Calculated properties

Crystal; Symmetry; Theory; Greater of the electron and hole DOS masses m_DOS in r²SCAN [mₑ]
Rb2AgPdCl5; P4/mmm; a calculation of effective masses (r2SCAN on HSE06's structure, without spin-orbit coupling); 1.47
vacancy-ordered double perovskite Cs2PdBr6; Fm-3m; a calculation of effective masses (r2SCAN on HSE06+D3's structure, without spin-orbit coupling); 6.13